DFT results

PBEsol run on GaNaAs (#12) (remark: without LO-TO splitting) finished: ω_max(Γ) = 261 1/cm
r2SCAN run on Mo2YLaN6 (#38), biaxially strained by -2.25% in the (010) plane (remark: without LO-TO splitting) finished: ω_max(Γ) = 955 1/cm
PET-MAD-S 1.6 (machine-learned potential) run on Ru2TiGe (#225), shear strain of +5.4% between the [110] and [001] directions (remark: without LO-TO splitting) finished: ω_max(Γ) = 245 1/cm
HSE06 run on WNbZrSnS8 (P-1) (remark: without LO-TO splitting) finished: ω_max(Γ) = 365 1/cm